- tetragonal NiNbNO (space group #129): r²SCAN lattice constant a 3.248 Å, lattice constant c 7.110 Å, density 8.039 g/cm³, mean distance to the nearest neighbour 2.137 Å
- rhombohedral GeBi2Se2Te2 (space group #166), at 4 GPa: PET-MAD-S 1.6 (machine-learned potential) volume 27 Å³ per atom
- tetragonal Al2InTlPo4 (space group #125): AM05 (remark: doubtful: it includes the strain energy of another functional's geometry) energy relative to the I422 order 0.230 meV/atom
- ReSnS2Se2 (space group P-3m1): optB86b-vdW (remark: doubtful: it includes the strain energy of another functional's geometry) energy of formation -0.2 eV per atom
- trigonal ZrLaSbO6 (space group #149): SevenNet-l3i5 (machine-learned potential) volume 15 Å³ per atom
- rhombohedral AlRh3Ce2 (space group #166): PBEsol bulk modulus 148 GPa
- tetragonal CuPd3Pt2 (space group #123): r²SCAN energy of formation -0.1 eV per atom
- tetragonal AlNi2Sc3 (space group #123): HSE06 bulk modulus 100 GPa
- rhombohedral InMnF6 (space group #166): optPBE-vdW net moment 0.3 μB per atom
- Hf4Cr3C2N5 (space group R3m): rMS-RPBEl net moment 0.5 μB per atom
- trigonal FeAcKH6 (space group #156): PBEsol bulk modulus 40 GPa
- orthorhombic NiFe3 (space group #65): PET-OMat-S (machine-learned potential) volume 11 Å³ per atom